compound	space group	system	functional	S (300 K, doping 1e+18 cm⁻³) [μV/K]	S (300 K, doping 1e+19 cm⁻³) [μV/K]	S (300 K, doping 1e+20 cm⁻³) [μV/K]	S (300 K, doping 1e+21 cm⁻³) [μV/K]
Ca3 La4 O9	R3	p-type carriers	r2SCAN with spin–orbit coupling	695	497	302	124
zircon-type yttrium arsenate	I41/amd	p-type carriers	r2SCAN with spin–orbit coupling	717	520	326	166
K2Pb(OH)6	R-3	holes	HSE06 with spin–orbit coupling	786	587	389	193
Bi1 H1 O6 Se2	Cmc21	p-type carriers	r2SCAN with spin–orbit coupling	646	448	255	93